Q: What does r²SCAN+rVV10 give for Pm-3m LuMg(110) on a P-4m2 Si3Ge(112) [diamond structure (110)] substrate (remark: this method failed a lab check: work of separation)?
A: The work of interfacial separation is 2.97 J m-2.

Q: What does a dielectric-dependent hybrid with spin–orbit coupling give for the KTaO3/BaTiO3 interface on BaTiO3(001)?
A: The valence-band offset (KTaO3 minus BaTiO3) is -0.413 eV, the computed band gap Eg of KTaO3 is 3.768 eV and the computed band gap Eg of BaTiO3 is 3.187 eV.

Task: estimate the r²SCAN with hybrid band edges result for an a-Be0.9Lu0.1O0.64N0.27/GaN stack (remark: a learned potential made the glass).
Answer: valence-band offset ΔEv (hole barrier) 0.454 eV

Task: estimate the a dielectric-dependent hybrid with spin–orbit coupling result for LaYO3/Ba0.5Pb0.5HfO3 on LaYO3(001).
Answer: valence-band offset (LaYO3 minus Ba0.5Pb0.5HfO3) -0.153 eV, computed band gap Eg of LaYO3 6.857 eV and computed band gap Eg of Ba0.5Pb0.5HfO3 4.576 eV

Task: estimate the r²SCAN result for ZrZn on GaN(10-10).
Answer: interfacial energy γ 0.00 J m-2

Q: What does r²SCAN+rVV10 give for Fm-3m ScSb(100) on a Fm-3m NiSi2(110) substrate?
A: The work of interfacial separation is 1.23 J m-2, the d_min (film–substrate) is 2.58 angstrom and the contact potential difference V_CPD is -0.43 eV.

Task: estimate the r²SCAN+rVV10 result for P63/mmc InGaO3(11-20) on Pa-3 RuSe2(100).
Answer: work of interfacial separation 0.96 J m-2, d_min (film–substrate) 2.20 angstrom and interface dipole potential step ΔV 0.01 eV

Q: What does r²SCAN+rVV10 give for P-4m2 InGaAs2(100) [zincblende (110)] on a P-4m2 AlInP2(100) [zincblende (110)] substrate, lattice match 2?
A: The work of separation (WoS) is 1.89 J m-2, the closest approach of atoms across the junction is 2.37 angstrom and the interfacial dipole shift is 0.01 eV.

Task: estimate the r²SCAN+rVV10 with HSE06 band edges result for I4/m Ga2Te5(121) on top of Pbam PbZrO3(001).
Answer: valence-band offset (Ga2Te5 minus PbZrO3) 1.03 eV and conduction-band offset (Ga2Te5 minus PbZrO3) -1.01 eV

Q: What does r²SCAN with HSE06 band edges give for Ti4P3 on ZnSe(110) (remark: this method failed its lab check)?
A: The φBn is 0.54 eV and the φBp is 1.76 eV.

Task: estimate the r²SCAN+rVV10 with HSE06 band edges result for P-31m CdAs2O6(10-10) on top of Fm-3m Tl2PtCl6(100).
Answer: valence-band offset (CdAs2O6 minus Tl2PtCl6) -3.70 eV and conduction-band offset (CdAs2O6 minus Tl2PtCl6) -2.04 eV

Q: What does r²SCAN+rVV10 with HSE06 band edges give for Imma MgB7(011) with a R-3m SrSn2As2(0001) overlayer (remark: this method failed a lab check: a barrier's change between two metals on one substrate)?
A: The φBn is 1.34 eV and the φBp is 0.81 eV.